Calculated properties

Formula, Space group, Case, Theory, Lowest optical phonon at the zone centre (negative if imaginary) [cm⁻¹]
In6NP2As3, P3m1, -1% biaxial strain in the (0001) plane, GGA-PBEsol, 27.23
hexagonal Sc3Os3Ge2Si, No. 189, -, MACE-MPA-0 (machine-learned potential), 91.24